[PBE] iron cobalt boride FeCoB₂ (#26): density of states within about 0.2 eV of the Fermi level = 0.543 states/eV per atom, spin polarisation near the Fermi level = -60.85 %, largest spin moment on one atom = 1.154 μB
[PBE] TiSiO4 (Cmmm), +0.5% biaxial strain in the (010) plane: electron effective mass = 0.82 electron masses
[PET-OMat-S (machine-learned potential)] ordered Cd₀.₇₅Zn₀.₂₅ (#221): formation energy = 0.05 eV per atom
[PBE+D3(BJ)] ordered GaP₀.₅As₀.₅ (#156), at a pressure of 4.5 GPa: lowest optical phonon at the zone centre (negative if imaginary) = 59.47 cm⁻¹